First-principles data

* Rb2NaP in P6_3/mmc, no. 194, under biaxial strain of -0.75% in the (0001) plane: PET-OMAD-S (machine-learned potential) lowest optical phonon at the zone centre (negative if imaginary) 49.52 cm⁻¹
* Ba2N2Cl in C2/c, no. 15: HISS (remark: doubtful: a missing or small moment may come from starting with too little spin, or none) density of states within about 0.2 eV of the Fermi level 0.132 states/eV per atom